Simulation summary

When YAlO3 with the perovskite structure (SG Pnma, relaxed to σij = 0, pseudocubic a ≤ b ≤ c, one domain, 0 K, fixed strain) is calculated with DFT (LDA) (remark: not checked against measurements), the c-axis relative permittivity between −1 and +1 MV/cm is 16.3, the induced dipole moment per unit volume along c in a 1 MV/cm field is 1.35 μC/cm² and the stored energy density at 1 MV/cm along the c axis is 0.68 J/cm³. We ran r²SCAN on HSE06 geometries on the P_{Si}–P_{Si} center in β-silicon nitride (charge -1, spin 1/2, about C1 symmetry, nucleus: N with 2 Si at 1.73 Å and 1 P at 1.76 Å, 1.76 Å from the atom with the most spin) (remark: this charge is never the stable one) and found that its CQ(¹⁴N) is -2.84 MHz and its atomic spin population (Voronoi partitioning) is 0.057 electrons. When an O atom (bonded to 1 Ga and 2 Zn; 3.28 Å from the defect) at an O vacancy holding one H (charge -1; as H on metal; the missing O was bonded to 1 In and 3 Zn; nearest metals In at 1.6 Å, In at 1.8 Å, Zn at 2.0 Å, Zn at 3.6 Å and In at 3.9 Å) in amorphous InGaZnO4 quenched at 270 K/ps is calculated with DFT (r2SCAN) (remark: such values missed their lab check; a learned potential made the glass; metals trap two of the electrons, and in HSE06 such forms are almost never as stable as charge +1; includes a lasting rearrangement of the glass), the C_Q (e²qQ/h) of ¹⁷O is 4.35 MHz and the EFG tensor asymmetry is 0.23. We ran transition-state theory on rev-vdW-DF2//r²SCAN+rVV10 on the reaction O-H* + BuCN → O-(BuCN·H)* (BuCN = pentanenitrile) on a-SiO2 with a surface OH coverage of 4.1 per nm² (A = 1.45 nm², P = 10 Pa) (remark: this method missed its lab check on sticking probabilities; a lower path may exist; one patch of a glass that a learned potential made; the slab has a lower form) and found that its Arrhenius activation energy of the reaction from the adsorbed state at 250 °C is 1.56 eV, its common logarithm of the forward reaction rate coefficient (per second, from the adsorbed state) at 250 °C is -2.3, its log10 of the rate constant of the reverse reaction in s⁻¹ at 250 °C is 6.4 and its base-10 logarithm of the per-site forward rate in s⁻¹ at 250 °C, assuming no reverse reaction is -5.6. We ran r²SCAN with spin–orbit coupling on HfNi2Sb (P63/mmc) (r2SCAN-optimized geometry) and found that its ρλ along the a axis at constant λ is 12.1 ×10⁻¹⁶ Ω m², its (ρ₀λ)_c, constant mean free path is 38.3 ×10⁻¹⁶ Ω m² and its constant-mean-free-path ρλ (harmonic mean over the three principal axes) is 15.7 ×10⁻¹⁶ Ω m². We ran RPBE//rev-vdW-DF2 on the reaction SiH2N(C(CH3)(NCH(CH3)2))(CH(CH3)2)* → iPr-amd* + SiH2* on Co/Si-terminated CoSi2(110) (iPr-amd: N,N'-diisopropylacetamidinate) (remark: the barrier may be too low, as DFT didn't follow the whole path) and found that its activation barrier relative to the adsorbed reactant is 0.50 eV. We ran r²SCAN on r²SCAN+rVV10 geometries on an S atom (in C6H13S; bonded to C, and to Zr of the surface; accepting an H bond from O) of reacted HexSH (split into C6H13S (on Zr) and H (on O)) on ZrO2(-111) (monoclinic, hydroxylated, bridging OH at 4.5 nm⁻²) (adsorption density 0.75 nm⁻²) (remark: other products may be lower) and found that its atoms-in-molecules (AIM) charge on S in the ground state is -0.61 e, its Bader charge of S with the core hole (hole charge included) is -0.34 e and its screening electrons gained by the adsorbate with the core hole (Bader count, which overstates charge transfer) is 0.30. We ran DFT (r2SCAN) on the Sigma 3 (55-7)/(-1-13)[1-10] asymmetrical tilt GB in MgO with the NaCl structure (remark: not checked against measurements) and found that its specific grain boundary energy is 2.474 J m-2 and its grain boundary excess volume per unit area is 0.94 Å. We ran HSE06-D3(BJ)//r²SCAN+rVV10 on a neutral P atom on C's site in H-covered diamond(001)-2×1 (1.01 nm² slab cell) (remark: r2SCAN+rVV10 missed its lab check; a carrier lies partly on the slab's underside; its electronic state is in doubt) and found that its segregation energy from layer 9 to layer 2, negative if favorable is -2.16 eV, its E_seg(9→3), inter-row site, negative = favourable is -1.53 eV, its energy change on moving the atom from the ninth to the third layer, beneath a dimer row is 0.30 eV, its layer-9-to-layer-4 segregation energy, inter-row position, negative values favour segregation is -0.86 eV, its fourth-layer segregation energy under a dimer row, referenced to the ninth layer, negative if favourable is 0.49 eV and its segregation energy from the ninth to the sixth atomic layer, negative if favourable is -0.03 eV. When the Σ9 (114)[1-10] STGB in fcc Cu is calculated with DFT (r2SCAN) (remark: not checked against measurements; a lower structure may exist; may depend on the cell's size), the work of separation is 3.12 J m-2. We ran RPBE//rev-vdW-DF2 on PF3* dissociation to PF2* + F* on Si-terminated PtSi(011) (cell axes ordered b < a < c) (remark: not checked against measurements) and found that its energy of reaction with all species adsorbed separately is -1.57 eV. When aluminum diffusing interstitially in N2TaTi (I41/amd) (chemically ordered alloy) is calculated with DFT (r2SCAN), the q_Bader(Al) at the transition state is 2.39 e, the Al magnetic moment at the saddle point is 0.0 μ_B, the relaxation volume at the saddle point is 20.8 Å3, the minimum Al-N distance at the transition state is 1.77 Å and the minimum Al-Ti distance at the transition state is 2.20 Å. We ran HSE06-D3(BJ)//r²SCAN+rVV10 on the reaction [C6H6N]* + Mo(C6H6)2 → [C6H6N]Mo(C6H6)* + C6H6 at a full inhibitor layer of aniline (bound by aniline + OH* → C6H6N* + H2O; 4.5 per nm²), less one molecule per cell, on a-Al2O3 with a surface OH coverage of 7.2 per nm² (lateral cell area: 1.11 nm²) (remark: not checked against measurements; a structure isn't fully relaxed; one patch of a glass that a learned potential made; the slab has a lower form) and found that its reaction energy from the separated reactants to the separated products is 1.12 eV. When Cl adatom overlayer on Mo(321) (simulation cell of 1.11 nm² in the surface plane) is calculated with r²SCAN+rVV10//rev-vdW-DF2 (remark: the surface itself rearranges; a forced packing, past saturation), the average formation energy per adsorbate with respect to Cl2 gas, 14.4 adsorbates/nm² is -2.22 eV. We ran LC-ωPBE-D3(BJ)/SMD//B3LYP-D4 on the reaction of the silicon oxynitride model cluster Si(NH2)2(OH)-OSiH3 with aqueous F⁻ to break the Si–O bond (3 added explicit waters, c(etchant) = 1 mol/L, along the associative path) (remark: this method missed its lab check) and found that its reactant-complex free energy at 25 °C, referenced to the free reactants is 29.7 kJ mol⁻¹, its G(TS1) − G(separated reactants) for Si–F formation at 25 °C is 62.9 kJ mol⁻¹, its ΔG(INT) vs. separated reactants (adduct, 25 °C) is 36.6 kJ mol⁻¹, its relative free energy of TS2 at 25 °C (Si-O cleavage, separated reactants taken as zero) is 76.9 kJ mol⁻¹ and its relative free energy of the product complex (PC) at 25 °C, with the sum of the isolated reactants set to zero is 21.4 kJ mol⁻¹. When F on O's site next to a vacancy of Ga in β-Ga2O3 (C2/m) (charge +1, spin 3/2, on the Ga site with 4 O at a mean 1.84 Å and the O site with 3 Ga at a mean 1.91 Å, about Cs symmetry, nucleus: Ga with 6 O at 1.91 to 2.06 Å, 3.42 Å from the atom with the most spin, mean of 2 alike) is calculated with hybrid DFT (HSE06) (remark: the ground state is unsure; the isotropic part lacks core polarization), the gallium-69 contact hyperfine constant is -30.8 MHz and the axial hyperfine coupling constant b of ⁶⁹Ga (with A∥ = a + 2b) is 0.50 MHz. We ran ωB97M-V/SMD//B3LYP-D4 on the first transition state in the aqueous cleavage of the Si-H bond of SiH(GeH3)F-H (a cluster model of SiGe) by HF (3 further explicit waters, etchant at 1 mol/L, associative path; at this point: Si-F forms) and found that its Wiberg index of the scissile Si–H bond to the leaving group is 0.92, its q_IAO(central Si) is 0.95 e, its q_IAO(leaving H) is -0.17 e and its WBI(Si–F, forming) is 0.15. When the reaction cyclo[CH2CH2CH2CH2CH2]* → cyclo[CH2CH2CH2CH2CH]* + H* on Si-terminated tetragonal MoSi2(112) is calculated with RPBE//rev-vdW-DF2, the ETS relative to the gas-phase reactant is 1.67 eV. When MoCl5 adsorbed on a full inhibitor layer of acetic acid (bound by AcOH + OH* → C2H3O2* + H2O; 4.1 per nm²) on a-TiO2 with a surface OH coverage of 4.1 per nm² (A = 1.46 nm², P = 10 Pa) is calculated with transition-state theory on optB88-vdW//r²SCAN+rVV10 (remark: not checked against measurements; one patch of a glass that a learned potential made; with estimated vibrations), the lg θeq for molecular adsorption at 400 °C, with no reactions considered is -6.6. We ran DFT (r2SCAN) on Al substituting for Co at the coincidence interface of Si-terminated CoSi2(111) with N-terminated WC-type TaN(0001) (1 solute per 0.86 nm², 7:12 surface unit cell match, twist angle 10.9°, TaN strain -2.2% and -2.2%) (remark: this method missed its lab check; an idealized interface, with no sites tried inside the TaN; a lower structure may exist; the clean interface may be only metastable; the conductor would break within itself first; the fracture surfaces are metastable) and found that its free-surface minus interface segregation energy per solute atom (Rice-Wang, negative = embrittling), with the solute on the TaN fracture surface is -0.98 eV and its change in ideal work of separation per unit area on solute segregation, solute remaining on the TaN surface is -0.18 J m-2. We ran ωB97M-V//ωB97X-D3(BJ) on the gas-phase reaction Ca(OH)⁺ → Ca + OH⁺ (remark: not checked against measurements) and found that its E_diss at 0 K is 11.52 eV. We ran optB86b-vdW on r²SCAN geometries on Co migration by the vacancy mechanism in V2AlC (P63/mmc) (on Al's site, paired with a vacancy of Al) (remark: the same calculation in r2SCAN missed its lab check; diffusion in real samples may be far faster) and found that its activation energy for diffusion including the vacancy formation energy relative to bulk aluminum is 3.76 eV. We ran DFT (PBEsol) on wurtzite GaN with Ca on 16.7% of the cation sites and Ti on 16.7% of the cation sites ((0001) film at -2% biaxial strain, one quasi-random Ga32Ca8Ti8N48 cell) (remark: not checked against measurements) and found that its ε11^S (static, ⊥ c) is 11.99 and its εzz (static, z ∥ c) at constant strain is 14.09. When the etch step (*GeCl)(*Si)2SiCl + HCl(g) → (*Si)2SiCl2 + *GeHCl (HCl breaking the Si-Ge dimer bond) on (100) surface of Si0.5Ge0.5 in the 2×1 reconstruction with one Cl at each end of every dimer (silicon atom with starting bonds of 2.05 Å to chlorine, 2.34 and 2.36 Å to silicon and 2.47 Å to germanium, losing the 2.47 Å bond, 1.22 nm² simulation cell) is calculated with r²SCAN+rVV10 (remark: one random arrangement of the alloy), the vibrational zero-point correction to ΔE‡ with respect to the pre-reaction adsorption complex is -0.07 eV, the zero-point correction to the barrier measured from the separated reactants is -0.04 eV, the zero-point energy term in the adsorption energy of the pre-reaction complex is 0.03 eV and the zero-point vibrational energy (ZPVE) contribution to the reaction energy from isolated reactants to product is 0.06 eV. We ran r²SCAN ΔSCF on a hydroxyl's O at an O vacancy holding two H (charge +2) in amorphous InGaO_x (In/Ga = 3/1) (remark: a learned potential made the glass; without the cell's charged background, about 0.2 eV higher per unit of positive charge; some sites include a lasting rearrangement of the glass) and found that its site-averaged O 1s CLS (4 sites, site BE minus mean O BE in the defect-free film) is 1.73 eV, its O 1s chemical shift with respect to the average O 1s binding energy in the defect-free film, lowest of 4 sites is 1.34 eV and its maximum ΔEB(O 1s) over 4 sites, referenced to the mean for O in the defect-free film is 2.41 eV. We ran rev-vdW-DF2//r²SCAN+rVV10 on acetylacetone (enol) adsorbed on GaN(0001), with NH2 on three in four of the top Ga atoms and NH3 on the rest (non-dissociative adsorption, θ = 0.95 nm⁻²) (remark: not checked against measurements; the slab has an unscreened polarization field) and found that its Ead (negative values indicate attraction to the surface) is -0.52 eV. We ran one-shot HSE06 on r²SCAN+rVV10 orbitals and geometries on a slab model of the orthorhombic Pca21 Hf0.5Zr0.5O2 (101) surface (free-standing, 6 cation layers) (polar direction c, Hf/Zr/Hf/Zr plane sequence, per 37 Å² cell the positive face gains 1 F⁻ and the negative face has as many O replaced with F) (remark: not checked against measurements; the k-mesh can miss a band edge) and found that its EA (bulk band edge, positive polar face) is 2.31 eV and its E_vac − E_CBM(bulk) at the negative polar face is 2.63 eV. We ran harmonic transition-state theory on rev-vdW-DF2 on the reaction AlH3(N(CH3)3)* → AlH3* + N(CH3)3* on Al/Ni-terminated NiAl(110) precovered with 3.7 (Cp) per nm² (simulation cell of 1.64 nm² in the surface plane) (remark: this method missed its lab check on clean surfaces' barriers; only an estimate, as no saddle converged; may be too fast, as any rise to the separated fragments isn't counted) and found that its 200 °C forward rate constant, log10(k/s⁻¹) is 6.5, its 300 °C forward rate constant, log10(k/s⁻¹) is 7.7, its 400 °C forward rate constant, log10(k/s⁻¹) is 8.5 and its log10(reaction probability per collision from the gas) at 300 °C, site blocking by the layer ignored is -2.2. When an O atom (bonded to 1 In, 1 Ga and 1 Zn at 1.84 to 2.12 Å) in amorphous indium gallium zinc oxide with an atomic ratio of In:Ga:Zn = 4:1:1 (melt-quench model no. 2, without defects) is calculated with DFT (r2SCAN) (remark: such values missed their lab check; a learned potential made the glass), the C_Q (e²qQ/h) of ¹⁷O is 5.53 MHz and the EFG tensor asymmetry is 0.14. We ran r²SCAN-D4//ωB97X-D3(BJ) on the gas-phase dissociation IrCp(PH3) → IrCp + PH3 (remark: not checked against measurements) and found that its D_0 is 2.52 eV. We ran transition-state theory on optB88-vdW//r²SCAN+rVV10 (no better than guessing on published processes) on the initial uptake of MoCl5 after the inhibitor trimethoxy(phenyl)silane (100 Pa; a full layer wherever it stays) on pair of bare Mo(110) and, as its reference, amorphous SiO2 with 4.1 OH/nm² (precursor supplied at 10 Pa) (remark: r2SCAN+rVV10 missed its lab check on sticking probabilities; first steps on ideal surfaces, not a film's selectivity; one patch of a glass that a learned potential made; the slab has a lower form; this approach missed its lab check on selectivity; uptake on Mo(110) may be too high; uptake on SiO2 may be too low) and found that its log10(R_Mo(110)/R_SiO2) for uptake at 250 °C is 5.6. When the reaction PH3(g) → PH2* + H* (dissociative adsorption; PH2 goes to the Si atom and H to the C atom) at an atom of a step's edge and the lower terrace's nearest (bare Si and bare C) on stepped (000-1) surface of 4H-SiC (bilayer step height), all other surface sites capped by H (2.62 nm² slab cell) is calculated with r²SCAN+rVV10 (remark: this method missed its lab check on barriers), the forward reaction barrier from the adsorbed state is 0.19 eV, the ETS relative to separated reactants is -1.11 eV and the reverse barrier height Eb,rev is 2.51 eV.